r²SCAN predicts that Sn-119 Moessbauer spectrometry of iridium tin boride (Ir6Sn5B2) in P-62m, #189 has a mean IS (vs. CaSnO3 or SnO2) of 1.57 mm/s.
r²SCAN gives Sn-119 Moessbauer spectrometry of Sr-Sn compound Sr2Sn3 in Immm, #71 a mean IS (vs. CaSnO3 or SnO2) of 2.25 mm/s.
r²SCAN predicts that Sn-119 Moessbauer spectrometry of Ca-Pt-Sn compound Ca2Pt2Sn3 in C2/m, #12 has a mean IS (vs. CaSnO3 or SnO2) of 1.86 mm/s.
r²SCAN predicts that the 119Sn Mössbauer spectrum of YAgSn3 in Pbcm has a mean IS (vs. CaSnO3 or SnO2) of 2.31 mm/s.